* anatase polymorph of TiO₂ with 1 Al and 1 P incorporated substitutionally at Ti sites for every 8 formula units, lowest arrangement found, stress-free, space group P1: r2SCAN+rVV10 (remark: not checked against measurements) largest O displacement magnitude u_max from ideal positions 0.58 Å
* bare Mo(110), surface Mo atom (bonded to H and 10 Mo, and to Si of the adsorbate; 0.1 Å above the adsorbate-free surface's top heavy atom; one of 2 alike) beside intact adsorbed SiH3(NiPr2), coverage 0.89 per nm²: r2SCAN+rVV10 (remark: at best metastable, as a reacted form is lower) r(Mo-H) 1.82 Å, length of the shortest molybdenum–molybdenum bond 2.70 Å, largest bond length d(Mo–Mo) 3.15 Å, interatomic distance of the Mo-Si bond (substrate to adsorbate) 2.54 Å